Calculated properties

F on O's site next to Y on Hf's site in HfO2 (Pca21) (charge +1, spin 1/2, on the O site with 3 Hf at a mean 2.10 Å, about C1 symmetry, nucleus: Hf with 7 O at 2.03 to 2.28 Å, 4.54 Å from the atom with the most spin) was studied in r²SCAN on HSE06 geometries (remark: the electron may be partly the host's own; the isotropic part lacks core polarization), where its Hf-177 isotropic HFCC equals 1.78 MHz and its dipolar ¹⁷⁷Hf hyperfine coupling constant T (A∥ = a_iso + 2T) equals 2.02 MHz.